Calculated properties

Crystal; Symmetry; Method; Remark; Result
P-6m2 MoP(10-10) on P-3m1 TiTe2(0001); -; r2SCAN+rVV10; -; "work of separation per unit area 0.397 J/m^2; shortest interfacial contact distance 3.09 Å; Φ(film) − Φ(substrate) 0.408 eV"
orthorhombic GaAuK; Pnma; r²SCAN; -; total magnetic moment per atom 0.00 μB per atom
tetragonal Al2CuAgTe4; I-4; an optimally tuned hybrid with spin-orbit coupling; -; calculated electronic band gap 2.27 eV
SiGe (Ge content 68.75%)/Si, strained to Si (001); -; HSE06 + SOC; -; "conduction band offset ΔEc (positive if lower in the first layer) -0.244 eV; valence band offset ΔEv (positive if lower in the second layer) 0.717 eV; calculated Eg(first layer) 0.651 eV; calculated Eg(second layer) 1.12 eV"
cubic InP(111)B/rhombohedral Sb2Te2Se(0001) heterostructure; -; r2SCAN+rVV10 with HSE06 band edges; -; "valence band offset ΔEv (positive if lower in the substrate) 0.00560 eV; conduction band offset ΔEc (positive if lower in the substrate) 1.18 eV"
P63/mmc Hf(0001) on Pm-3m HfRu(110); -; r2SCAN+rVV10; -; "work of separation per unit area 4.19 J/m^2; shortest interfacial contact distance 2.63 Å; Φ(film) − Φ(substrate) 0.134 eV"
tetragonal Ni9Ta2Mg; P4/mmm; r²SCAN; -; formation enthalpy -0.27 eV atom⁻¹
Pm-3m YZn(110) on F-43m NbRuSb(110); -; r2SCAN+rVV10; this method failed a lab check: work of separation; work of separation per unit area 2.92 J/m^2
Cc BiScO3(010) on F-43m InP(110); -; r2SCAN+rVV10; -; "work of separation per unit area 0.965 J/m^2; shortest interfacial contact distance 2.11 Å; interfacial dipole -1.19 eV"
In0.125Ga0.875As0.25Sb0.75/In0.0625Ga0.9375Sb on Al0.8125Ga0.1875Sb(001); -; HSE06 + SOC; -; "conduction band offset ΔEc (positive if lower in the first layer) 0.264 eV; valence band offset ΔEv (positive if lower in the second layer) -0.0350 eV; calculated Eg(first layer) 0.213 eV; calculated Eg(second layer) 0.442 eV"
hexagonal V2AlC(0001)/tetragonal PtS(101); -; r2SCAN+rVV10; this method failed a lab check: work of separation; work of separation per unit area 3.65 J/m^2
face-centered cubic Au(100)/cubic CsPbBr3(100); -; r2SCAN+rVV10; this method failed a lab check: work of separation; work of separation per unit area 0.661 J/m^2
trigonal GeO2(10-10)/orthorhombic LaBO3(100), fit 2; -; r2SCAN+rVV10; -; "work of separation per unit area 1.63 J/m^2; shortest interfacial contact distance 1.51 Å; interfacial dipole 1.26 eV"
TlInGa2Se4; I422; HSE06 with spin-orbit coupling where it matters, at 300 K; -; hole density-of-states effective mass (HSE06) 1.05 mₑ
Ta3Sb electrode on a-ZrO2; -; r2SCAN with HSE06 band edges; "a learned potential made the glass; doubtful"; ΦBp 3.76 eV
film of La(111) on TaC(001) (rock salt structure); -; r2SCAN+rVV10; -; "interface separation energy 2.57 J/m^2; adhesion energy Wad (capped at twice the metal's surface energy) 1.70 J/m^2; wetting angle 0 deg; interfacial distance 2.50 Å"